γ-CuTi-type ZrAg, -1% (100) biaxial strain / PET-OMAD-S (machine-learned potential) / lowest optical phonon at the zone centre (negative if imaginary) 126.6 cm⁻¹